cubic ruthenium ditelluride, neutral V_Ru, 24-atom supercell, Te-rich conditions
functional: MACE-MPA-0 (machine-learned potential)
formation enthalpy: 0.44 eV

rhombohedral Br1 P1 Sb1 Tl1 (R3m), neutral Tl_Sb, 28 atoms per supercell, pure elements as reference
functional: DFT (PBE)
remark: doubtful: it includes the strain energy of another functional's geometry
formation enthalpy: 0.21 eV

Ga2AlPAs2 (I-4m2), neutral As-on-P antisite, 30-atom cell, from the pure elements
functional: rSCAN
remark: doubtful: it includes the strain energy of another functional's geometry
formation enthalpy: 0.11 eV

hexagonal Nb1 S2 Se2 W1 (P-6m2), neutral V_Se, 24 atoms per supercell, pure elements as reference
functional: PET-OMat-S (machine-learned potential)
remark: doubtful: it includes the strain energy of another functional's geometry
formation enthalpy: 3.18 eV

orthorhombic barium titanium tin oxide (Ba2TiSnO6) (Amm2), neutral Sn_Ti, 40 atoms per supercell, pure elements as reference
functional: DFT (r2SCAN)
formation enthalpy: 4.77 eV

Hf1 S1 Te3 W1, neutral V_W in a sheet, 36 atoms per supercell, pure elements as reference
functional: DFT (r2SCAN)
remark: doubtful: it includes the strain energy of another functional's geometry
formation enthalpy: 2.04 eV

trigonal aluminum indium gallium nitride (Al4In7GaN12) (P3m1), neutral V_Al (site 1 of 2), 24 atoms per supercell, pure elements as reference
functional: DFT (LDA)
remark: doubtful: it includes the strain energy of another functional's geometry
formation enthalpy: 8.46 eV

tetragonal tungsten molybdenum carbide (WMoC) (I-4m2), neutral H_i, 30 atoms per supercell, pure elements as reference
functional: PET-OMAD-S (machine-learned potential)
formation enthalpy: -0.14 eV

hexagonal tantalum molybdenum selenide (TaMoSe4) (P-6m2), neutral V_Se (next to 3 Ta), 24 atoms per supercell, pure elements as reference
functional: PBE+D3(BJ)
formation enthalpy: 2.92 eV

monoclinic hafnium zirconium bromide (HfZrBr8) (P2), neutral Br_i, 30 atoms per supercell, pure elements as reference
functional: DFT (r2SCAN)
remark: doubtful: it includes the strain energy of another functional's geometry
formation enthalpy: 1.28 eV

orthorhombic C4 Si3 Ti1 (Pmm2), neutral V_Ti, 32 atoms per supercell, pure elements as reference
functional: DFT (PBE)
remark: doubtful: it includes the strain energy of another functional's geometry
formation enthalpy: 6.18 eV

monoclinic Cd1 O6 Si2 Sn1 (C2/c), neutral Sn_Cd, 40 atoms per supercell, pure elements as reference
functional: DFT (r2SCAN)
formation enthalpy: 0.99 eV

trigonal intermetallic Pd3AuSn2 (P-3m1), neutral V_Pd (14-fold site), 36 atoms per supercell, pure elements as reference
functional: revPBE
remark: doubtful: it includes the strain energy of another functional's geometry
formation enthalpy: 0.45 eV

monoclinic gallium aluminum tin oxide (Ga2Al2SnO8) (C2/m), neutral V_Al, 39 atoms per supercell, pure elements as reference
functional: DFT (PBEsol)
formation enthalpy: 12.50 eV

tetragonal intermetallic LiIrGa2 (I4/mmm), neutral V_Ir, biaxially strained by +1.5% in the (001) plane, supercell of 32 atoms, pure-element chemical potentials
functional: DFT (PBEsol)
formation enthalpy: 2.04 eV

orthorhombic C1 Ge1 Si2 (Pmn21), neutral V_Si (4-fold site), 32 atoms per supercell, pure elements as reference
functional: PET-MAD-S 1.6 (machine-learned potential)
formation enthalpy: -0.20 eV

TiSi3O8 (P2/m), neutral Si vacancy (site 1 of 2), 48-atom cell, from the pure elements
functional: DFT (PBEsol)
formation enthalpy: 14.31 eV

rhombohedral magnesium zinc oxide (Mg3Zn4O7) (R3m), neutral V_Zn (site 2 of 4), 42 atoms per supercell, pure elements as reference
functional: vdW-DF-cx
remark: doubtful: it includes the strain energy of another functional's geometry
formation enthalpy: 6.24 eV

rhombohedral C1 Hf1 N1 Nb1 (R3m), neutral V_Nb, 28 atoms per supercell, pure elements as reference
functional: DFT (PBEsol)
formation enthalpy: 3.72 eV

monoclinic As4 Ga5 Sb1 (Cm), neutral V_Ga (site 3 of 5), 30 atoms per supercell, pure elements as reference
functional: WC
remark: doubtful: it includes the strain energy of another functional's geometry
formation enthalpy: 1.15 eV

Hf4ZrC5 (R-3m), neutral Zr-on-Hf antisite (site 2 of 2), 30-atom cell, from the pure elements
functional: DFT (PBE)
formation enthalpy: 0.20 eV

W3MoSe8 (Pmm2), neutral Mo-on-Se antisite (site 1 of 4), 24-atom cell, from the pure elements
functional: SevenNet-0 (machine-learned potential)
remark: doubtful: it includes the strain energy of another functional's geometry
formation enthalpy: 3.79 eV

tetragonal titanium diantimonide (TiSb2) (I4/mcm), neutral V_Sb, 24-atom supercell, Ti-rich conditions
functional: SevenNet-0 (machine-learned potential)
formation enthalpy: 0.54 eV

rhombohedral intermetallic MgY2 (R32), neutral V_Y (next to 6 Mg and 6 Y), 24-atom supercell, Y-rich conditions
functional: DFT (LDA)
remark: doubtful: it includes the strain energy of another functional's geometry
formation enthalpy: 1.43 eV

Zr3Si3N8 (R3), neutral N vacancy (next to 3 Si), 28-atom cell, from the pure elements
functional: DFT (r2SCAN)
remark: doubtful: it includes the strain energy of another functional's geometry
formation enthalpy: 5.16 eV

β-silver telluride (P21/c), neutral V_Ag (8-fold site), 24-atom supercell, Ag-rich conditions
functional: DFT (r2SCAN)
formation enthalpy: 0.28 eV

TiO2 (C2221), neutral Ti vacancy, 36-atom cell, O-rich
functional: MACE-MPA-0 (machine-learned potential)
formation enthalpy: 3.94 eV

orthorhombic As1 Ga6 P5 (Pmm2), neutral As_P (site 3 of 3), 24 atoms per supercell, pure elements as reference
functional: DFT (PBE)
formation enthalpy: 0.19 eV

tetragonal intermetallic TaNb2W4Al (P4/mmm), neutral Ta_W, 32 atoms per supercell, pure elements as reference
functional: MACE-MPA-0 (machine-learned potential)
formation enthalpy: -0.17 eV

orthorhombic titanium platinum silicide (TiPtSi) (Pnma), neutral V_Ti, 24 atoms per supercell, pure elements as reference
functional: MACE-MPA-0+D3(BJ) (machine-learned potential)
formation enthalpy: 3.44 eV

TiPt3SSe7 (Pm), neutral Se vacancy (site 6 of 7), 24-atom cell, from the pure elements
functional: MS2
remark: doubtful: it includes the strain energy of another functional's geometry
formation enthalpy: 1.83 eV

YScFe4 (F-43m), neutral Fe vacancy, 24-atom cell, from the pure elements
functional: MACE-MPA-0 (machine-learned potential)
formation enthalpy: 1.84 eV